Simulation summary

At the r2SCAN+rVV10 level, Br6PdSe2 (P-1) shows an effective hole mass along a direction 22° from the a axis of 0.84 m0, an effective mass of holes at an angle of 7° to [110] of 3.4 m0 and a hole effective mass mh* at 2° from the (001) normal of 23 m0.
According to r2SCAN+rVV10, TlAuSnS3 (P21/m) has a me* (DOS) of 1.7 m0, an effective density of states in the conduction band at 300 K of 5.5e+19 per cm³, a CB1–CB2 separation of 0.21 eV, a mh of 1.6 m0, a m*_DOS,h of 4.0 m0 and an effective density of states in the valence band at 300 K of 2e+20 per cm³.